Computed values

compound & symmetry & system & method & principal ¹³C hyperfine coupling constant of smallest magnitude [MHz] & intermediate-magnitude principal value of the ¹³C hyperfine tensor [MHz] & principal ¹³C hyperfine coupling constant of largest magnitude [MHz] & core polarisation term of the ¹³C isotropic HFCC [MHz] \\
\hline
3C-SiC & F-43m & B on C's site next to N on C's site, 3C polytype, charge +1, spin 1/2, about Cs symmetry, nucleus: C with 4 Si at 1.89 to 1.90 Å, 3.07 Å from the atom with the most spin, mean of 2 alike & HSE06 & 8.65 & 8.73 & 35.8 & -9.96 \\
carbon (C) & Fd-3m, #227 & defect pair of Al on a lattice site and Al on a lattice site, charge +1, spin 1/2, about Cs symmetry, nucleus: C with 3 C at 1.50 to 1.51 Å and 1 Al at 1.94 Å, with the most spin & HSE06 & 28.0 & 28.7 & 152 & -47.4 \\